Within r2SCAN meta-GGA, the Ti-H pair (Ti on Cu's site and interstitial H) in Cu in Fm-3m (108-site supercell) (remark: not checked against measurements) is found to have a binding energy (most stable structure identified, positive for attraction and negative for repulsion) of 0.111 eV.